Simulation summary

## reaction MoO2(acac)2* → MoO(acac)2* + O* on Mo(321), acac: acetylacetonate
rev-vdW-DF2 results
remark: this method missed its lab check; the barrier may be far too high, as the path may not begin at the reactant's lowest pose
activation barrier from the adsorbed reactant: 1.50 eV
energy of the transition state relative to the gas-phase reactant: -5.22 eV